Simulation summary

| crystal | symmetry | functional | remark | energy of formation [eV/atom] |
|---|---|---|---|---|
| KAgMnS2 | I-4m2 | PW91 | not the ground state; doubtful: it includes the strain energy of another functional's geometry | -0.74 |
| La3Al3N2O6 | Cm | PBEsol+D3 | doubtful: it includes the strain energy of another functional's geometry | -2.77 |